Crystal & Symmetry & System & Theory & Remark & Result \\
\hline
4H-carborundum & - & Mg-F pair (Mg$_{Si}$–F$_{i}$), Si_h site, net magnetic moment 1 μB when the charge is -2 and 0 μB when it is -3 & r2SCAN & one charge is never the lowest (negative U); the pair isn't bound at some charges; such energies were too low in their lab check & vertical emission energy for radiative capture of an electron by the defect in charge state -2 0.16 eV; vertical absorption energy for exciting an electron from the defect at charge -3 to the conduction band 1.25 eV; vertical emission energy for radiative hole capture at charge state -3 1.35 eV; Franck-Condon photoionization energy for hole release from charge -2 2.45 eV \\
hafnium zirconate (HfZrO$_{4}$) & Pc & La-W pair (La$_{Hf}$–W$_{Hf}$), polar orthorhombic phase, Hf and Zr in alternate (001) planes, charge -2, spin 3/2, about C1 symmetry, nucleus: Zr with 7 O at 2.05 to 2.31 Å, 3.46 Å from the atom with the most spin & HSE06 & not checked against measurements & quadrupole interaction constant eQV_zz/h for zirconium-91 -21.5 MHz; η$_{EFG}$ 0.68 \\
HfO$_{2}$($\bar{1}$11) (monoclinic, hydroxylated, 2.3 terminal OH nm⁻² + 2.3 bridging OH nm⁻²) & - & Ru atom (bonded to 8 C) of intact adsorbed RuCpEt(CO)2, surface concentration Γ = 0.76 nm⁻² & r2SCAN on r2SCAN+rVV10 geometries & - & net Bader charge of the ruthenium atom in the ground state 0.78 e; final-state Bader charge of Ru, including the core-hole charge 0.42 e; Bader electrons gained by the adsorbate upon core-hole creation (overestimates the charge transfer) 0.10 \\
pristine Al(111) slab & - & band of the Si-Al stretch of Al bonded to two Al, C, N and Si (one mode per cell) at the reacting site after the step SiMe3* → SiMe2* + Me* (earlier: SiMe3(NMe2) dissociates at its bond to NMe2), computational cell 1.1 nm² in area & r2SCAN+rVV10 & such values missed their lab check in r2SCAN+rVV10; the product may have lower forms & ω$_{harm}$ 375 cm⁻¹; harmonic frequency with H replaced by D 352 cm⁻¹ \\